First-principles data

compound	symmetry	functional	result
SrZn2AlGe	I4mm, No. 107	r2SCAN	electronic density of states at the Fermi level N(EF) 0.23 per eV per atom
Ni15PtZn4	P4/mmm	r2SCAN	formation enthalpy -0.1 eV/atom